DFT results

Task: estimate the r²SCAN result for Ge3Sb2Se3Te3 (Cm, No. 8).
Answer: conduction-band effective mass 0.19 m₀

Q: What does vdW-DF-C09 give for MgZn5S3Te3 (P31m, No. 157)?
A: The conduction-band effective mass is 0.13 m₀.

Q: What does LDA give for BiSbSTe2 (R3m)?
A: The conduction-band effective mass is 0.36 m₀.

Q: What does revPBE+D3(BJ) give for Mg2SnBr6 (C2/m, No. 12)?
A: The conduction-band effective mass is 3.09 m₀.

Q: What does PBE+D3(BJ) give for a sheet of Bi2Br3I3 (Cm) (1 layer)?
A: The conduction-band effective mass is 0.44 m₀.

Task: estimate the LDA result for a sheet of Bi3SbTe6 (Pm) (2 layers).
Answer: conduction-band effective mass 0.08 m₀

Task: estimate the r²SCAN result for CaSbAsO6 (P312, No. 149).
Answer: conduction-band effective mass 0.43 m₀

Q: What does vdW-DF-cx give for Hf3SnSi2Ge2O16 (Pmm2)?
A: The conduction-band effective mass is 0.38 m₀.

Task: estimate the PBE+D4 result for Se (selenium) (P3121, No. 152).
Answer: conduction-band effective mass 0.08 m₀

Q: What does PBEsol give for NaH3SeO5 (Cc, No. 9)?
A: The conduction-band effective mass is 0.66 m₀.

Q: What does LDA give for a sheet of BiSbTe3 (R-3m) (2 layers)?
A: The conduction-band effective mass is 0.08 m₀.

Task: estimate the PBEsol result for MgZn3Ge4O12 (C2).
Answer: conduction-band effective mass 0.29 m₀

Task: estimate the PBE result for BiSbSeTe2 (Cm, No. 8).
Answer: conduction-band effective mass 0.11 m₀

Q: What does PBE+D3(BJ) give for a free-standing 2D crystal of Sb2Se3 (antimony selenide) (Pnma, No. 62) (2L)?
A: The conduction-band effective mass is 0.19 m₀.

Q: What does LDA give for a free-standing 2D crystal of ZnSiCl6?
A: The conduction-band effective mass is 1.96 m₀.

Q: What does PBEsol give for Sr4Hf2ZrSnO12 (P2/m, No. 10)?
A: The conduction-band effective mass is 0.52 m₀.